Simulation summary

| Formula | Case | Method | Remark | ΔE_ads (negative means binding) [eV] |
|---|---|---|---|---|
| AsH3 adsorbed on dried amorphous SiO2, with strained, exposed Si and 1.4 free OH per nm² | coverage 0.69 per nm², intact | rev-vdW-DF2//r²SCAN+rVV10 | the same calculation in r2SCAN+rVV10 missed its lab check; one small patch, and a learned potential made the glass; the surface is metastable, as it has a lower form | -0.34 |